Computed values

Within ωB97X-D3(BJ), the product complex of the gas-phase oxygen transfer IrCl3 + N2O → IrOCl3 + N2 (triplet) is found to have a net spin population on the first reactant's atoms of 1.49.

the entrance-channel complex of the gas-phase IrCl3 + AlH(CH3)2 → IrHCl2 + Al(CH3)2Cl exchange reaction (on the triplet surface) was studied in ωB97X-D3(BJ), where its net spin population on the first reactant's atoms equals 1.91.

the gas-phase silyl-transfer TS leading from the reactants MoF5 and SiHCl3 to the products Mo(SiCl3)F4 and HF (on the doublet surface) was studied in ωB97X-V, where its net spin population on the first reactant's atoms equals 1.04.